DFT results

Within DD-PBE0 on HSE06 geometries, the Mo_Ga defect in monoclinic gallia (charge +2, spin 1/2, on the Ga site with 6 O at a mean 2.00 Å, about Cs symmetry, nucleus: O with 1 Mo at 1.91 Å and 2 Ga at 1.93 Å, 1.91 Å from the atom with the most spin) is found to have a Fermi contact hyperfine coupling a_iso of ¹⁷O of 3.40 MHz, an axial component of the ¹⁷O hyperfine tensor, (A∥ − A_iso)/2 of 1.94 MHz, a nuclear quadrupole coupling constant of ¹⁷O of 3.82 MHz and a net unpaired spin inside the atomic Voronoi polyhedron of -0.012 electrons. The La_Al–Zr_Al pair in alpha-aluminium oxide (charge -1, spin 1, about C1 symmetry, nucleus: O with 2 Al at 1.72 to 1.80 Å, 1 Zr at 2.13 Å and 1 La at 2.16 Å, 2.13 Å from the atom with the most spin) was studied in r2SCAN on HSE06 geometries (remark: in a test radical the isotropic part was over 25% off the all-electron value), where its Fermi contact hyperfine coupling a_iso of ¹⁷O equals -0.30 MHz and its axial component of the ¹⁷O hyperfine tensor, (A∥ − A_iso)/2 equals 1.27 MHz. Within DD-PBE0 on HSE06 geometries, the Cu_Zn–V_O pair in wurtzite zinc monoxide (space group P6₃mc, hexagonal) (charge 0, spin 1/2, about Cs symmetry, nucleus: O with 1 Cu at 1.95 Å and 3 Zn at 1.97 to 2.00 Å, 1.95 Å from the atom with the most spin, mean of 2 alike) (remark: this charge is never the stable one) is found to have a Fermi contact hyperfine coupling a_iso of ¹⁷O of -13.8 MHz, an axial component of the ¹⁷O hyperfine tensor, (A∥ − A_iso)/2 of -9.71 MHz, a nuclear quadrupole coupling constant of ¹⁷O of -1.04 MHz and a net unpaired spin inside the atomic Voronoi polyhedron of 0.052 electrons. Within PBEsol on HSE06 geometries, the Ti_Hf–Oᵢ pair in hafnium dioxide (space group Pca2₁, orthorhombic) (charge +1, spin 1/2, about C1 symmetry, nucleus: O with 1 Ti at 2.04 Å and 2 Hf at 2.04 to 2.17 Å, 2.43 Å from the atom with the most spin) (remark: this charge is never the stable one; the electron may be partly the host's own) is found to have a Fermi contact hyperfine coupling a_iso of ¹⁷O of -2.31 MHz, an axial component of the ¹⁷O hyperfine tensor, (A∥ − A_iso)/2 of -7.57 MHz and a net unpaired spin inside the atomic Voronoi polyhedron of 0.048 electrons.